- AgTiO2F (Ima2): DD-r²SCANH with spin-orbit coupling calculated E_g 3.37 eV
- HgSb2S4 (C2/m): hybrid DFT (HSE06) calculated E_g 1.63 eV
- Tc5SiB2 (I4/mcm): DFT (PBEsol) calculated E_g 0.00 eV
- BaUO2Br6 (P1): DFT (PBEsol) calculated E_g 1.40 eV
- K3CuMo2O8 (C2): hybrid DFT (HSE06) calculated E_g 3.49 eV
- LiSrP (Pnma): GW (G0W0@r²SCAN) calculated E_g 2.33 eV
- NaBiP2Se6 (P21): hybrid DFT (HSE06) calculated E_g 2.46 eV
- Na2PbSnF6 (R3): DD-r²SCANH with spin-orbit coupling calculated E_g 6.40 eV
- Nb10O23I4 (Cmm2): r²SCAN+rVV10 calculated E_g 1.06 eV
- TlInS2-III (P63/mmc): hybrid DFT (HSE06) calculated E_g 0.97 eV; vs experiment: TlInS2 (C2/c): band gap 2.2 eV (indirect)
- calcium peroxide (Pnma): hybrid DFT (HSE06) calculated E_g 4.81 eV
- HgPb2P2 (P-3m1): r²SCAN+rVV10 calculated E_g 0.18 eV